r²SCAN run on WAl4 [No. 87] finished: calculated VBM–CBM gap = 0.00 eV
PET-OMat-S (machine-learned potential) run on Ti3Cr5 [No. 65] finished: cell volume per atom = 13.5 Å³/atom
SevenNet-l3i5 (machine-learned potential) run on Rb2MoOCl5 [No. 107], (110) biaxial strain, ε = +1% finished: cell volume per atom = 29.7 Å³/atom
LDA run on V3PbC [No. 63] finished: density of states within about 0.2 eV of the Fermi energy = 0.704 states/eV per atom